Calculated properties

Q: What does HISS give for the (11-20) surface of HgZn2S3 (P3m1) (9.7 Å film)?
A: The calculated smallest direct gap is 2.894 eV.

Q: What does r2SCAN give for a substitutional Al impurity at the Zn site (site 5 of 6) in Zn6STe5 (Pm, #6) (1 in 12)?
A: The lattice constant a is 7.349 Å, the lattice constant b is 4.303 Å, the lattice constant c is 10.38 Å, the mean distance from the doped site to its 4 nearest neighbours is 2.651 Å and the change in volume per atom is 1.520 %.

Task: estimate the r²SCAN+SOC result for a neutral Au vacancy in YRhAu2 (P4/mmm) (32-atom cell, from the pure elements) (remark: doubtful).
Answer: defect formation energy 1.3 eV

Q: What does LDA give for the (10-10) surface plane of MoVC2 (P-3m1, #164) (9.9 Å film)?
A: The density of states within about 0.2 eV of the Fermi level is 0.586 states/eV per atom.

Q: What does AM05 give for a substitutional Se impurity at the N site in HfN (hafnium nitride) (P63/mmc, #194) (1 in 24)?
A: The density of states within about 0.4 eV of the Fermi level is 0.256 states/eV per atom.

Q: What does SG4 give for the (010) surface of Sr3In4Ga2 (C2/m) (9.7 Å film)?
A: The calculated band gap is 0.0 eV.

Q: What does LDA give for a substitutional Ni impurity at the Ru site in TaRuPd2 (P4/mmm, #123) (1 in 8) (remark: doubtful: it includes the strain energy of another functional's geometry)?
A: The substitution energy is -0.4 eV.

Q: What does r²SCAN+rVV10 give for the (11-20) surface plane of PtAuBi2 (R-3m, #166) (8.0 Å film) (remark: doubtful: it includes the strain energy of another functional's geometry)?
A: The surface energy is 0.9 J/m2.